First-principles data

MS2 gives CuAu-I-type MnPt (remark: doubtful: the run may have ended in a false, metastable or unconverged electronic or spin state) a formation enthalpy of -0.58 eV/atom.
DFT-PBEsol predicts that PbGe3O8 (C2/m) (on the lattice of SnGe3O8) has a mh* (harmonic average over directions) of 1.361 m_e.
EAM (force field) gives the W-Pt compound WPt3 (Pm-3n, cubic) (remark: doubtful: the cell is unstable against strain in DFT) a Voigt–Reuss–Hill shear modulus of 45.22 GPa, a polycrystalline Young's modulus (Hill) of 127.6 GPa, an elastic constant C11 of 334.8 GPa, an elastic constant C12 of 190.9 GPa, an elastic constant C44 of 32.84 GPa and an isotropic Poisson ratio (VRH) of 0.411.
TPSSh predicts that ZnLi2GeS4 (Ama2, orthorhombic) has a theoretical band gap of 3.49 eV. In the lab, ZnLi2GeS4 (α, orthorhombic) shows a band gap of 4.07 eV.